formula	symmetry	system	functional	remark	result
chromatite (calcium chromate)	-	10 GPa	PBEsol	without LO-TO splitting	highest-frequency Γ mode without LO–TO splitting 994 cm⁻¹
AlSiTe	R-3m	-	LDA	-	mean atomic volume 26.5 A^3/atom
orthorhombic Co1 La2 Rh1 Si6	Amm2	-	r2SCAN+rVV10	-	DOS within ~0.4 eV of E_F 0.332 states/eV per atom; LaCoSi3–LaRhSi3 mixing energy (I4mm endmembers as reference) -2.382 meV per atom
rhombohedral K1 Rh1 Se2	R3m	(0001) in-plane biaxial strain of +1.5%	PBEsol	-	frequency of the lowest Γ-point optical mode (negative values denote imaginary frequencies) 98.00 cm⁻¹